Calculated properties

compound	case	method	remark	result
clean Cu$_2$O(111)	reaction SiMe3(NMe2) → SiMe3* + NMe2* (dissociative adsorption), periodic surface cell, 1.24 nm²	r2SCAN+rVV10	not checked against measurements; the reference surface relaxed to a lower form	adsorption energy before reaction (negative if bound) -1.68 eV; reaction energy (from the separated reactants to the product) -1.27 eV; reaction energy (from the separated reactants to the product, at the best site found) -1.51 eV
180° domain boundary on (21$\bar{3}$0) in wurtzite InN	IDB* wall with one kink per 2.5 unit cells, moving by kink propagation, -2% biaxial strain in the basal plane	r2SCAN+rVV10	not checked against measurements; one structure has almost no gap	wall energy 288.7 mJ/m²; barrier for the whole wall to move one step 171.2 mJ/m²
gaseous Zr(NEtMe)⁻	triplet, anion of: (ethylmethylamido)zirconium	r2SCAN-D4//ωB97X-D3(BJ)	the singlet is spin-contaminated, so the true gap is probably about twice this	electronic energy of the singlet relative to the triplet 0.21 eV
surface-bound H$_2$ on IrSi (011) in the b < a < c axis setting, Si-terminated	-	rev-vdW-DF2	this method missed its lab check on binding energies	harmonic free energy of adsorption at 10 Pa (200 °C) 0.66 eV; harmonic free energy of adsorption at 10 Pa (300 °C) 0.80 eV; harmonic free energy of adsorption at 10 Pa (400 °C) 0.93 eV